Calculations on yttrium-doped wurtzite Al0.67Sc0.33N (8.33% of cation sites) (biaxially strained (+2%) (0001) film, single Al28Sc16Y4N48 SQS, coherent polarization reversal through the layered hexagonal phase) with r2SCAN meta-GGA (remark: the same calculation in r2SCAN+rVV10 missed its lab check; real films switch at far lower fields) yield a forward intrinsic coercive field (maximum-slope estimate from the switching path) of 14.7 MV/cm and a homogeneous-switching coercive field from the path's steepest slope, backward of 14.8 MV/cm.
Calculations on beryllium-doped HfO2 in the polar Pca2_1 phase, Be on 6.25% of cation sites with compensating V_O on 3.12% of O sites (zero stress, single Hf30Be2O62 SQS cell, homogeneous polarization switching with polar and spacer layers interchanged) with DFT (PBEsol) (remark: the same calculation in r2SCAN+rVV10 missed its lab check; another path to the same state is lower; real films switch at far lower fields) yield a forward intrinsic coercive field (maximum-slope estimate from the switching path) of 18.4 MV/cm and a homogeneous-switching coercive field from the path's steepest slope, backward of 14.0 MV/cm.
Calculations on polar orthorhombic (Pca21) ZrO2 with In on 3.12% of the cation sites and Ta on 3.12% of the cation sites (zero stress, single Zr30InTaO64 SQS cell, homogeneous polarization switching with polar and spacer layers interchanged) with DFT (PBEsol) (remark: the same calculation in r2SCAN+rVV10 missed its lab check; another path to the same state is lower; real films switch at far lower fields) yield a forward intrinsic coercive field (maximum-slope estimate from the switching path) of 14.4 MV/cm and a homogeneous-switching coercive field from the path's steepest slope, backward of 14.3 MV/cm.
With DFT-LDA, we obtain for lithium- and indium-codoped wurtzite ZnO, with 8.33% and 8.33% of cation sites occupied, respectively (stress-free, one Zn40Li4In4O48 SQS, homogeneous ferroelectric reversal along the path through the layered-hexagonal nonpolar reference) (remark: the same calculation in r2SCAN+rVV10 missed its lab check; real films switch at far lower fields) a forward intrinsic coercive field (maximum-slope estimate from the switching path) of 13.2 MV/cm and a homogeneous-switching coercive field from the path's steepest slope, backward of 12.0 MV/cm.